At the r2SCAN+D3(BJ) level, rhombohedral AlZn3MgLi in R3m, rhombohedral (remark: doubtful) shows a near-Fermi-level density of states (DOS, window half-width ≈ 0.4 eV) of 0.221 states/eV per atom.

At the WC level, trigonal InAu9Sb2 in P-3m1, trigonal (remark: doubtful) shows a near-Fermi-level density of states (DOS, window half-width ≈ 0.4 eV) of 0.313 states/eV per atom.